anti-ThCr2Si2-type Gd₂BiO₂, (001) biaxial strain, ε = -1%
functional: DFT-PBEsol
N(E) within ~0.2 eV of EF: 0.137 states/eV per atom
spin polarisation near the Fermi level: -11.32 %
largest on-site spin moment: 6.827 μB
strain energy: 2.226 meV per atom
mean in-plane normal stress in the tension-positive convention: -1.788 GPa

Sr₂MgPd₄Sb₃ [P4̄m2, #115], (100) biaxial strain, ε = +3.6%
functional: SCAN
N(E) within ~0.2 eV of EF: 0.442 states/eV per atom

Cs₂GaInI₆ [P4/mmm, #123], using the Cs₂LuInI₆ cell parameters
functional: hybrid DFT (HSE06)
N(E) within ~0.2 eV of EF: 0.190 states/eV per atom

TaIr₂ [Cmmm, #65]
functional: DFT-PBEsol
N(E) within ~0.2 eV of EF: 0.487 states/eV per atom